Simulation summary

compound & space group & method & Hill shear modulus [GPa] & aggregate Young's modulus Y (VRH) [GPa] & ν_H \\
\hline
W4S6TeSe & #1 & PET-OMat-S+D3(BJ) (machine-learned potential) & 36.77 & 90.41 & 0.230 \\